DFT results

compound, case, theory, remark, result
"germanium dangling bond with two Si back-bonds and one Ge back-bond near the SiO2/Si0.5Ge0.5(001) interface, Si0.5Ge0.5 relaxed", "0.5 Å into the Si0.5Ge0.5 from interface 2, total charge +1, reaction: Ge-H + H on an anion → bare Ge + H2", HSE06 + transition-state theory with a kT/h prefactor, one path at one site in one model; this method missed its lab check, log10 of the ZPE-corrected forward rate constant in s⁻¹ at 125 °C 8.9; log10 of the ZPE-corrected forward rate constant in s⁻¹ at 400 °C 10.8; log10 of the ZPE-corrected reverse rate constant in s⁻¹ at 125 °C 9.8; log10 of the ZPE-corrected reverse rate constant in s⁻¹ at 400 °C 11.3
"Si dangling bond back-bonded to one Ge, one O and one Si near the interface of HfO2/SiO2 on Si0.5Ge0.5(001) pseudomorphically strained to Si", "0.7 Å into the Si0.5Ge0.5 from interface 1, the upper (001) face of Si0.5Ge0.5 against SiO2, total charge 0, reaction: Si-H → H in one of that atom's back bonds", RPBE + transition-state theory with a kT/h prefactor, one path at one site in one model; the same calculation in HSE06 missed its lab check, log10 of the ZPE-corrected forward rate constant in s⁻¹ at 125 °C -11.6; log10 of the ZPE-corrected forward rate constant in s⁻¹ at 400 °C -1.4
"silicon dangling bond with two Si neighbors and one O neighbor, near the interface between Si(001) and Al2O3", "0.6 Å into the Si from interface 2, the lower (001) face of Si against Al2O3, total charge 0, reaction: Si-H + H′2 → Si-H′ + HH′", r2SCAN + transition-state theory with a kT/h prefactor, one path at one site in one model; the same calculation in HSE06 missed its lab check, log10 of the ZPE-corrected forward rate constant in s⁻¹ at 125 °C -11.5; log10 of the ZPE-corrected forward rate constant in s⁻¹ at 400 °C -1.3; log10 of the ZPE-corrected reverse rate constant in s⁻¹ at 125 °C -11.4; log10 of the ZPE-corrected reverse rate constant in s⁻¹ at 400 °C -1.2